DFT results

When an ordered Sc0.6In0.4N(110) slab (I4/mmm) (6.8 Å film) is calculated with vdW-DF-C09, the E_vac − E_VBM is 4.05 eV.
When a 2D sheet of r-BN (2 layers) is calculated with HSE06@PBE (remark: doubtful), the E_vac − E_VBM is 6.55 eV.
We ran GGA-PBE on a ZnAgCeAs2(11-20) slab (P3m1) (6.5 Å film) and found that its E_vac − E_VBM is 3.61 eV.
When the (110) surface of RbCl (Pm-3m) (16.5 Å film) is calculated with LAK, the E_vac − E_VBM is 5.87 eV.
We ran r²SCAN+rVV10 on a 2D sheet of ordered W0.5Mo0.5Se2 (C2/m) (3 layers) and found that its E_vac − E_VBM is 5.14 eV.
When a (110)-oriented surface of thorite (ThSiO4) (5.0 Å film) is calculated with r2SCAN meta-GGA, the E_vac − E_VBM is 7.07 eV.
We ran PBEsol+D3 on an ordered MgSe0.4Te0.6(100) slab (C2/m) (18.3 Å film) and found that its E_vac − E_VBM is 5.15 eV.
When an Y2GdN3(11-20) slab (P-3m1) (6.9 Å film) is calculated with GGA-PBEsol, the E_vac − E_VBM is 2.60 eV.
We ran GGA-PBEsol on a 2D sheet of MoAsBr (remark: doubtful) and found that its E_vac − E_VBM is 5.98 eV.
When the (010) surface of FeB-type LaSi (Pnma) (4.0 Å film) is calculated with PBE+D3(BJ), the E_vac − E_VBM is 2.60 eV.
Experimentally, MoO3 (Pnma) has an ionisation energy of 9.5 eV. When a sheet of MoO3-II (P21/m) (1 layer) is calculated with r2SCAN meta-GGA, the E_vac − E_VBM is 8.85 eV.
When the (11-20) surface of Sn4C3Ge (P3m1) (9.4 Å film) is calculated with GGA-PBEsol, the E_vac − E_VBM is 4.45 eV.
When the (100) surface of GeZrO4 (Cmmm) (6.6 Å film) is calculated with HSE06@PBE, the E_vac − E_VBM is 9.19 eV.
We ran GGA-PBEsol on a SnMgN2(11-20) slab (R3m) (3.4 Å film) and found that its E_vac − E_VBM is 5.42 eV.
We ran GGA-PBEsol on a 2D sheet of Ge2SiH (with F for the outermost H) and found that its E_vac − E_VBM is 6.91 eV.
When a CdSb-type ZnAs(010) slab (7.3 Å film) is calculated with PW91, the E_vac − E_VBM is 4.93 eV.